First-principles data

r2SCAN molecular dynamics predicts that the recoil ejection of ZnF from the surface of rearranged form of fluorinated wurtzite ZnO(10-10), with F (kick along the outward normal to the group ZnF as a whole with ligands that it shared with its neighbours, which has 3 Zn-F, 1 Zn-O and 1 F-Zn bonds to the surface and whose Zn lies 1.34 Å below the highest atom, 1.34 nm² cell at 0 K) (remark: not checked against measurements; may be off, as the trajectory didn't conserve energy well) has an estimated final outward KE of escaped ZnF2 following a recoil of 6.119 eV of 0.08 eV.